Mo(110) with a (2×1) array of threefold-coordinated O adatoms at a coverage of 0.5 ML, reaction aniline → C6H6N* + H* (by C-H scission, on the surface's metal atoms), 1.12 nm² of surface per supercell by r²SCAN+rVV10 → Bader net atomic charge of the reacting Mo at the saddle point 0.68 e, Bader net atomic charge of the reacting C at the saddle point -0.21 e, Bader net atomic charge of the reacting H at the saddle point -0.17 e